Computed values

At the HSE06-D3(BJ)//r²SCAN+rVV10 level, the ligand transfer F* + AlCl(CH3)2 → CH3* + AlFCl(CH3), which hands CH3 to a top In atom (originally bonded to 6 F) on InF3(01-12) (1.17 nm² cell) (remark: not checked against measurements) shows an energy of the most stable bound configuration located relative to reactants at infinite separation of -2.98 eV and a reaction energy from the most strongly bound state found to the separated products of 2.57 eV.